First-principles data

| Formula | Space group | Theory | Remark | Result |
|---|---|---|---|---|
| TiYO3 | Cc | r2SCAN+U | - | heat of formation -3.55 eV/atom |
| AuLaBaO3 | Cmcm | DFT (r2SCAN) | elastically unstable | C11 108 GPa; C12 30.8 GPa; C13 40.3 GPa; C22 59.8 GPa; C23 35.2 GPa; C33 186 GPa |